Crystal  Case  Functional  Remark  Result
hydroxylated (1̄11) surface of monoclinic ZrO₂, bearing 4.5 bridging OH groups per square nanometre  reaction O-Zr(C5H5)(NMe2)2* + O3 → O-Zr(C5H5)(NMe2)(NMeCH2-OOOH)* (oxidant's insertion; following O-H* + ZrCp(NMe2)3 → O-Zr(C5H5)(NMe2)2* + HNMe2; the grafted Zr is bonded to two O of the surface), 1.33 nm² cell  r²SCAN+rVV10  an electron probably moves on adsorption; the surface has already gained unpaired spins  ZPE contribution to the adsorption energy of the precursor state before reaction 0.02 eV
LaF₃ (0001) surface  ligand transfer F* + CF3COOH → CF3COO* + HF, which hands CF3COO to a top La atom (originally bonded to 9 F), 1.33 nm² cell  r²SCAN+rVV10  -  zero-point energy contribution to the adsorption energy prior to reaction 0.03 eV; zero-point vibrational energy correction to the overall reaction energy, separated reactants to separated products -0.08 eV
(110)-oriented silicon in which every top surface atom carries one H atom  etch step (*Si)(*SiH)2SiH + Br2(g) → (*Si)(*SiH)2SiBr + HBr(g) (Br2 replacing H), 1.25 nm² cell  r²SCAN+rVV10  -  zero-point contribution to the adsorption energy of the reactant 0.01 eV; zero-point contribution to ΔE_rxn from separated reactants to separated products -0.04 eV
amorphous SiO2 with 4.1 F per nm²  etch step (*O)SiF3 + H(g) → *O• + SiHF3(g) (H• breaking the last Si-O back bond, from the Si side; once the site has reacted with 2 HF), at a site where one Si atom starts bonded to F at 1.56, F at 1.57, F at 1.57, O at 1.60 Å, 1.45 nm² cell  r²SCAN+rVV10  one patch of a glass that a learned potential made; one site of one small amorphous model; the surface is metastable, as it has a lower form  zero-point energy contribution to the adsorption energy prior to reaction 0.03 eV
adsorbate-free GaN(112̄0)  reaction Mg(C5H5)2(g) → MgC5H5* + C5H5* (dissociative adsorption; MgC5H5 goes to the Ga atom and C5H5 to the N atom) at two top atoms that face each other across a trough (bare Ga and bare N), 1.14 nm² cell  r²SCAN+rVV10  -  ZPE contribution to the adsorption energy of the precursor state before reaction -0.01 eV
hydroxylated (010) surface of β-Ga₂O₃ with terminal and bridging OH densities of 5.8 and 5.8 nm⁻², respectively  reaction O-H* + ZnCl2 → O-ZnCl* + HCl (first ligand exchange), 1.37 nm² cell  r²SCAN+rVV10  -  ZPE contribution to the adsorption energy of the precursor state before reaction 0.03 eV